First-principles data

Within a mean-field microkinetic model on RPBE//rev-vdW-DF2 (worse than guessing on published processes), thermal ALD of IrSi on Si-terminated IrSi(011) (b < a < c setting) using sequential IrF6, SiHCl3 and H2 pulses (doses: 10 Pa for 2 s then 100 Pa for 10 s then 100 Pa for 10 s, with 5 s purges) (remark: this model missed its lab check; saturation is unsure, as dense layers rebuild the surface; self-limited growth, off the film's composition) is found to have a net Ir growth per cycle (200 °C) of 1.1 atoms/nm², a net Si growth per cycle (200 °C) of 0.00 atoms/nm², a net Ir growth per cycle (300 °C) of 1.2 atoms/nm², a net Si growth per cycle (300 °C) of 0.00 atoms/nm², a net Ir growth per cycle (400 °C) of 1.2 atoms/nm² and a net Si growth per cycle (400 °C) of 0.00 atoms/nm².
Within a mean-field microkinetic model on RPBE//rev-vdW-DF2 (worse than guessing on published processes), thermal ALD of Ir on Ir(111) from Ir(EtCp)(CO)2, then HCOOH (doses: 10 Pa for 2 s then 100 Pa for 10 s, with 5 s purges) (remark: this model missed its lab check; the precursor already loosens a ligand as it lands; the model has no sink for the precursor's carbon, so any that stays limits growth; no growth of Ir; that may be false, as this functional puts deposition too far uphill) is found to have a net Ir growth per cycle (100 °C) of 0.00 atoms/nm².